First-principles data

gas-phase dissociative electron attachment e⁻ + SnH2(NHMe2) → SnH(NHMe2)⁻ (as loosely held pieces) + H
functional: CCSD(T)//ωB97X-D3(BJ)
remark: not checked against measurements
thermodynamic threshold (T = 0 K): 2.19 eV

amorphous InGaZnO4 of low density (5.24 g/cm³), O atom (bonded to 2 In and 1 Zn; 3.63 Å from the defect) at interstitial H (charge +1; as a hydroxyl; nearest metals In at 2.6 Å, Zn at 2.7 Å, Zn at 2.7 Å, Zn at 2.7 Å and Ga at 3.3 Å)
functional: r²SCAN
remark: such values missed their lab check; a learned potential made the glass
¹⁷O NMR quadrupolar coupling parameter C_Q: 5.31 MHz
η (EFG): 0.55